DFT results

* β-Si3N4(0001) with mixed OH/NH termination (6.0 and 6.0 groups per nm², respectively), MoCl5 adsorbed on a full inhibitor layer of (dimethylamino)trimethylsilane (bound by SiMe3(NMe2) + H* → SiC3H9* + C2H7N; 2.0 per nm²), less one molecule per cell,, 1.50 nm² surface unit cell: transition-state theory on rev-vdW-DF2//r2SCAN+rVV10 (remark: not checked against measurements; the slab has a lower form; with estimated vibrations) activation energy of non-dissociative desorption at 400 °C (Arrhenius) 1.15 eV, log10 of the rate constant for non-dissociative desorption in s⁻¹ at 250 °C 6.5, log10 of the rate constant for non-dissociative desorption in s⁻¹ at 400 °C 9.0, log10 of the rate constant for non-dissociative desorption in s⁻¹ at 550 °C 10.5
* clean (110) surface of tungsten, reaction Mo(CO)6 → Mo(CO)5* + CO* at a full inhibitor layer of butyl(dimethylamino)dimethylsilane (bound by SiMe2(nBu)(NMe2) → SiC8H20N* + ½ H2; 2.0 per nm²), less one molecule per cell,, 1.48 nm² surface unit cell: optB88-vdW//r2SCAN+rVV10 (remark: not checked against measurements; from a constrained structure, not a true saddle) TS energy relative to separated reactants -4.52 eV, ΔE‡ shift of the TS level by the inhibitor (inhibited − uninhibited, best site on each) -0.02 eV
* low quartz (SiO2), complex formed by germanium incorporated on the silicon sublattice and a fluorine interstitial, charge -1, atom: O with 1 Si at 1.62 Å and 1 Ge at 1.79 Å, 1.8 Å from the defect: DFT-r2SCAN QTAIM atomic charge of O in the ground state -1.46 e, Δq_Bader(O) relative to the pristine bulk 0.17 e
* monolayer MoTe2 with an adsorbed Rh_3 cluster, most stable configuration found, no reaction with the surface: r2SCAN+rVV10 (remark: this method missed its lab check; an atom lies within the surface; rests on an intact structure that is metastable against reacting with the surface) energy to remove one atom from the cluster as an isolated adatom -0.33 eV
* model native oxide of W: a-WO3, 4.1 OH nm⁻², reaction pyridine → C5H4N* + H* (by C-H scission), 1.46 nm² surface unit cell: r2SCAN+rVV10 (remark: this method missed its lab check on barriers; a lower path may exist; one patch of a glass that a learned potential made) ΔE‡ (from the adsorbed state) 2.72 eV, TS energy relative to separated reactants 1.50 eV
* monolayer WS2 with an adsorbed Rh_2 cluster, most stable configuration found, no reaction with the surface: DFT-PBEsol (remark: the same calculation in r2SCAN+rVV10 missed its lab check) cluster binding energy per atom vs. separated adatoms on the surface (positive = bound) 0.40 eV, energy to remove one atom from the cluster as an isolated adatom 0.79 eV, energy per atom relative to the bulk metal 2.71 eV, E_b/n relative to isolated gas-phase atoms (positive = bound) 3.96 eV
* amorphous In-Ga-Zn oxide (In:Ga:Zn = 1:1:2), Ga atom (bonded to 4 O at 1.81 to 1.92 Å), defect-free, quenched sample 4: LAK on r2SCAN geometries (remark: such values missed their lab check; a learned potential made the glass) ⁷¹Ga C_Q 26.9 MHz
* one H2O molecule on free-standing monolayer h-BN with a triangular nine-atom hole (six B and three N) whose 9 rim atoms each carry one H, in its physisorption well on the way in: r2SCAN+rVV10 COM–sheet midplane separation 0.95 Å, centre-of-mass distance from the centre of the defect measured parallel to the sheet 0.76 Å, angle between the line from the molecule's O to the mean of its H and the normal that points away from the sheet 62 degrees, molecular Bader charge -0.02 e, shortest H(molecule)–N(sheet) distance 2.11 Å, shortest distance from the molecule's H to the sheet's H 2.03 Å
* SiH2SiH2 adsorbed on the Si-terminated NiSi2(111) surface: r2SCAN+rVV10//rev-vdW-DF2 (remark: the same calculation in rev-vdW-DF2 missed its lab check) formation energy (reference species: SiH4(g), H2(g)) -1.16 eV
* inward diffusion of N at the Rh(111) surface, the most weakly bound atom of an adsorbed layer of 5.3 N atoms/nm² (3 per cell), with the others left on the surface, from its most stable site on the surface to that up to 2.15 Å deep: BEEF-vdW on rescaled rev-vdW-DF2 geometries (remark: not checked against measurements) effective barrier for the overall process, ZPE not included 1.81 eV
* CdTe(111) [F-43m], Te atom 0.85 Å beneath the outermost atom on one side of a stepped slab, thickness 18.9 Å, in-plane cell 9.27 Å × 9.27 Å, cell angle 60°: DFT-r2SCAN (remark: may depend on the slab's thickness) partial charge from Bader analysis -0.55 e, minimum Te-Cd distance 2.787 Å
* AlZr3 [Pm-3m], native aluminum interstitial: DFT-PBEsol (remark: the same calculation in r2SCAN missed its lab check on diffusion in compounds) migration energy ΔE_m 0.07 eV, sum of defect formation energy and migration barrier, stoichiometric crystal at 300 °C 4.11 eV
* ZrO2(100) thin-film capacitor (tetragonal P42/nmc polymorph) with Ti-terminated TiN(111) electrodes at zero bias (short circuit), 8 cation planes thick, clamped to the polar phase's lattice, pseudocubic indices, fourfold axis in the plane along the polar phase's long axis, rock-salt TiN strained to fit the film, abrupt single-domain model: TASK on r2SCAN+rVV10 geometries (remark: not checked against measurements; a band edge is near the Fermi level in r2SCAN+rVV10, so carriers may spill into the film) strength of the electric field in the film perpendicular to its plane 0.0 MV/cm
* CoSi2 [Fm-3m], isolated 0.61 nm thick (111) slab, 6 atomic planes, both sides ending in Si 0.77 Å above the adjacent Co plane as cut, ordered F overlayer adsorbed on the upper side at 8.2 atoms nm⁻², current in the [10-1] direction at 300 K: DFT-r2SCAN (remark: not checked against measurements) width-normalized ballistic conductance at ΔE_F = -0.2 eV 5.81 G₀/nm, width-normalized ballistic conductance at ΔE_F = -0.1 eV 5.11 G₀/nm, width-normalized ballistic conductance at ΔE_F = +0.1 eV 4.30 G₀/nm, width-normalized ballistic conductance at ΔE_F = +0.2 eV 4.75 G₀/nm
* perovskite SrTiO3 with 4 La for Sr and 4 Ga for Ti in 8 formula units, one quasi-random cell, stress-free, space group P1, pseudocubic axes a ≤ b ≤ c: PBEsol on r2SCAN+rVV10 geometries (remark: this method missed its lab check) a-axis high-frequency permittivity ε_∞ 5.44, relative permittivity at optical frequencies for E ∥ b 5.43, electronic (ion-clamped) permittivity along c 5.52
* pseudomorphic Fe/MgO(100) with a clean substrate surface: r2SCAN+rVV10 (remark: this method missed its lab check on wetting) per-atom energy of deposited monolayer 1 relative to the unstrained bulk metal (negative if the film wets the substrate) 2.13 eV, energy cost per atom of growing monolayer 2 from strain-free bulk metal -0.29 eV, energy cost per atom of growing monolayer 3 from strain-free bulk metal 0.10 eV, areal energy cost of depositing the first monolayer from the bulk metal (negative if favorable) 3.87 J m-2, mean adatom binding energy in the first ML, gas-phase atom reference (positive = bound) 2.76 eV